{"formula": "Cs2KRbAg2P2", "sg": "Pm", "xc": "DFT-PBEsol", "calculated band gap [eV]": 1.0}